Calculated properties

Calculations on monoclinic ZrO2, space group P21/c, doped with praseodymium (12.5% of cation sites) and containing 3.12% compensating oxygen vacancies (stress-free, Zr28Pr4O62 SQS supercell, one configuration) with r²SCAN+rVV10 yield a mean q_B(Pr) of 2.22 e, a mean q_B(Zr) of 2.67 e and a mean q_B(O) of -1.35 e.